According to HSE06 hybrid DFT, the CuCo2Ti2 (1 0 0) surface (P4/mbm, No. 127) (slab thickness = 10.0 Å) has a vacuum work function of 3.87 eV. At the HISS level, a (110) slab of IrSr2 (roughly 8 angstroms thick) shows a vacuum work function of 2.79 eV. According to r2SCAN meta-GGA, the AuTa2 (1 0 0) surface (Fmmm, No. 69) (slab thickness = 9.1 Å) has a vacuum work function of 4.02 eV. According to r2SCAN meta-GGA, the (100) surface of TaRh2Al (I4/mmm) (10.1 Å film) has a vacuum work function of 4.67 eV. According to r2SCAN meta-GGA, the (100) surface of UFe2Si2 (I4/mmm) (3.9 Å film) (remark: doubtful) has a vacuum work function of 4.35 eV. At the DFT (PBEsol) level, the WSi (1 0 0) surface (P4/nmm, No. 129) (slab thickness = 11.0 Å) shows a vacuum work function of 4.45 eV. At the v2-sregTM level, the AlGa2LaMg (1 0 0) surface (I-4m2, No. 119) (slab thickness = 6.5 Å) shows a vacuum work function of 4.08 eV. According to HSE06 hybrid DFT, a (110) slab of Al2CuAg3 (approximately 9 Å thick, indexed in the ordered unit cell, with Pt on the outermost Ag sites) (remark: doubtful) has a vacuum work function of 4.55 eV. According to AM05, the NiZrB4 (1 1 0) surface (Cmmm, No. 65) (slab thickness = 11.2 Å) has a vacuum work function of 5.09 eV. According to DFT (PBEsol), the (11-20) surface of Mg4IrPtSi2 (P-6m2) (4.2 Å film) has a vacuum work function of 4.01 eV. At the rVV10 level, a 2D sheet of AgC2S2O6F6 (P-1, No. 2) (1-layer-thick film) shows a vacuum work function of 7.09 eV. According to BEEF-vdW, the Ti4C2O (0 0 1) surface (C2/m, No. 12) (slab thickness = 4.6 Å) has a vacuum work function of 4.77 eV. At the HISS level, the Ga2Zn2YSr (11-20) surface (P-3m1, No. 164) (slab thickness = 8.9 Å) shows a vacuum work function of 3.61 eV. According to r2SCAN+SOC, the MoW3 (1 0 0) surface (P4/nmm, No. 129) (slab thickness = 9.4 Å) has a vacuum work function of 4.08 eV. At the DFT (PBEsol) level, a (110) film of Y5PdTe4 (about 13 Å thick (on the ordered crystal's own axes)) shows a vacuum work function of 3.42 eV. At the DFT (PBEsol) level, the NbCaB4 (11-20) surface (P6/mmm, No. 191) (slab thickness = 9.3 Å) shows a vacuum work function of 3.64 eV. At the HSE06 hybrid DFT level, the AlWNbTi (1 1 0) surface (F-43m, No. 216) (slab thickness = 4.5 Å) shows a vacuum work function of 4.14 eV. According to DFT (PBEsol), the (0001) surface of Ni3In (P63/mmc) (4.2 Å film) has a vacuum work function of 4.70 eV. According to DFT (PBEsol), the (100) surface of Au2InSn (Pmmn) (8.5 Å film) has a vacuum work function of 4.45 eV. According to DFT-LDA, the AgPt2Mg4 (10-11) surface (R-3m, No. 166) (slab thickness = 11.5 Å) has a vacuum work function of 3.33 eV. According to DFT (PBEsol), the AlB2 (10-11) surface (P6/mmm, No. 191) (slab thickness = 6.1 Å) has a vacuum work function of 4.56 eV. According to HSE12s, the Bi2GaHf6 (10-10) surface (P-62m, No. 189) (slab thickness = 13.1 Å) has a vacuum work function of 3.78 eV. According to r2SCAN+D3(BJ)+SOC, the (11-20) surface of HfTi3Bi2P2 (P3m1) (5.5 Å film) has a vacuum work function of 4.28 eV. According to BLYP, the (101) surface of U2N2Te (I4/mmm) (11.0 Å film) has a vacuum work function of 2.03 eV.